Compound  Space group  Case  Method  Surface energy per unit area [J m-2]
CuBe3  R3m  (11-26) surface  r2SCAN  2.34